DFT results

A gold-on-tin substitution in tetragonal rutile SnO2 (charge 0, spin 1/2, about C2h symmetry, nucleus: Sn with 6 O at 2.05 to 2.09 Å, 3.71 Å from the atom with the most spin, mean of 4 alike) was studied in DD-PBE0 on HSE06 geometries (remark: the isotropic part lacks core polarization), where its isotropic ¹¹⁹Sn hyperfine coupling a equals -8.00 MHz and its axial ¹¹⁹Sn hyperfine coupling b (A∥ = a + 2b) equals -1.20 MHz.

Within r2SCAN on HSE06 geometries, Sn on Ga's site next to a vacancy of Ga in zinc-blende GaAs (space group F-43m) (charge 0, spin 1, about Cs symmetry, nucleus: Sn with 4 As at 2.58 to 2.61 Å, part of the defect, 5.93 Å from the atom with the most spin) (remark: probably depends on the cell's size; the isotropic part lacks core polarization) is found to have an isotropic ¹¹⁹Sn hyperfine coupling a of -27.1 MHz and an axial ¹¹⁹Sn hyperfine coupling b (A∥ = a + 2b) of -5.34 MHz.

Within r2SCAN on HSE06 geometries, sodium at an interstitial site complexed with a tin-on-silicon substitution in α-quartz SiO2 (space group P3_221, #154) (charge 0, spin 1/2, about C1 symmetry, nucleus: Sn with 4 O at 1.99 to 2.05 Å, part of the defect and with the most spin) (remark: the isotropic part lacks core polarization) is found to have an isotropic ¹¹⁹Sn hyperfine coupling a of -15027 MHz and an axial ¹¹⁹Sn hyperfine coupling b (A∥ = a + 2b) of -221 MHz.